According to PBE0, the N-Sc pair (N(O)–Sc(Zr)) in monoclinic zirconia has a transition level above valence band (+2/+1) of 2.17 eV and a transition level above valence band (+1/-2) of 2.54 eV.
According to r2SCAN, a ScVPt2Sn2(001) slab (Pmn21, #31) (terminated by half a plane of Pt over Pt) has a work function of 4.29 eV.